Computed values

According to r²SCAN ΔSCF on r²SCAN+rVV10 geometries, a surface Ti atom (bonded to 6 N; 2.3 Å below the surface's top heavy atom; one of 12 alike) of bare TiN(111), ending in Ti (remark: its lab check passed, but had no case like this) has a core-level Ti 2p3/2 binding-energy shift (relative to the substrate's own line) of -0.06 eV, an initial-state part of the Ti 2p3/2 shift (relative to the substrate's own line) of -0.17 eV and a final-state (screening) part of the Ti 2p3/2 shift (relative to the substrate's own line) of 0.11 eV.
According to RPBE ΔSCF on r²SCAN+rVV10 geometries, a surface Ti atom (bonded to H and 8 Si, and to P of the adsorbate; level with the adsorbate-free surface's top heavy atom) beside reacted PH3 (split into PH2 (on Si and Ti) and H (on Si and Ti)) on TiSi2(001) (Strukturbericht C54, clean surface) (θ = 0.64 nm⁻²) (remark: its lab check passed, but had no case like this; the thin slab distorts; the surface is metastable, as it has a lower form; other products may be lower) has a core-level Ti 2p3/2 binding-energy shift (relative to the substrate's own line) of 0.46 eV.
According to PBEsol ΔSCF on r²SCAN+rVV10 geometries, a Ti atom (in Cl2HOTi; bonded to O and 2 Cl, and to 2 O of the surface) of the adsorbed product of the step O-TiCl3* + H2O → O-TiCl2(OH)* + HCl (earlier: TiCl4 binds at O-H and loses Cl as HCl) on hydroxylated (001) face of anatase-phase TiO2 bearing 4.7 terminal OH groups per square nanometer (θ = 0.78 nm⁻²) (remark: not checked against measurements; the real surface's full reconstruction is left out; the product may have lower forms; less sure, as electrons probably drifted into a level that the hole pulls down; less sure for a transition metal in a compound) has a core-level Ti 2p3/2 binding-energy shift (relative to Ti bonded to 4 Cl in gaseous TiCl4) of -1.51 eV.